Calculations on a C atom (in CF2; bonded to 2 F, and to C and Si of the surface) of reacted CF2 (turned into C2H3F2 (with CH3 from the slab, on Si)) on Si(111), with one CH3 on each top Si atom (coverage 0.87 per nm²) with r2SCAN+rVV10 (remark: other products may be lower) yield a carbon–fluorine bond length of 1.39 Å, a C–C bond distance to the substrate surface of 1.49 Å, a r(C_ads–Si_surf) of 1.97 Å and a height above the topmost non-hydrogen atom of the adsorbate-free surface of 0.0 Å.